Calculated properties

Formula  Symmetry  Functional  Hole conductivity effective mass (directional harmonic mean) [mₑ]
beta-cuprous mercuric iodide  No. 121  DFT (r2SCAN)  0.524